- MgCdSSe (space group Pmm2, #25), uniaxial [010] strain of +1%: GGA-PBEsol strain energy 0.338 meV/atom, longitudinal stress in uniaxial tension (+) or compression (−) 0.459 GPa
- In2GaAlP4 (space group I-4), +2% biaxial strain in the (100) plane, other dimensions held: PBE0@PBE calculated minimum vertical band gap 2.591 eV
- TiO2(B) (space group C2/m, #12): GGA-PBEsol me* 2.01 m_e [observed: TiO2 (anatase, I41/amd): electron mass = 1 m_e (smallest effective mass, slightly oxygen-deficient)]
- Al2NP (space group R3m), +1% uniaxial strain along [1-100]: PET-OMAD-S (machine-learned potential) (remark: without LO-TO splitting) highest Γ-point phonon frequency 644 1/cm
- PtCu5 (space group R-3m): LDA N(E) within ~0.2 eV of EF 0.439 states/eV per atom
- Ni3Sn3Sb (space group Cm, #8): r²SCAN (remark: doubtful: it includes the strain energy of another functional's geometry) formation enthalpy -0.18 eV/atom
- Na4LiH5 (space group I4/mmm, #139): PET-MAD-S 1.6 (machine-learned potential) mean atomic volume 12.6 Å3/atom
- Ge3N4 (space group P31c, #159), -2% isotropic strain within the (0001) plane: HSE06@PBE calculated band gap 4.15 eV
- GeSi3C3Sn (space group Pm, #6), at 10 gigapascals: LDA maximum distance from C to its first-shell neighbors 1.905 Å, dilatation ΔV/V -5.795 %
- VSn3S8, nanosheet, isotropic in-plane strain of +1.5%: RPBE calculated band gap 0.00 eV
- TaWN2 (space group Pmm2, #25), +1% isotropic strain within the (010) plane: GGA-PBEsol maximum distance from W to its first-shell neighbors 2.218 Å, strain along the (010) plane normal -0.559 %
- In8TeSSe6 (space group R3m, #160): PBE+D3(BJ) formation enthalpy -0.46 eV/atom